Computed values

Within PBEsol, Cs₂TiPCl (#187) is found to have an E_f of -0.8 eV/atom.
Within PET-MAD-S 1.6 (machine-learned potential), Li₂CuAlAs₂ (#160) is found to have an E_f of -0.6 eV/atom.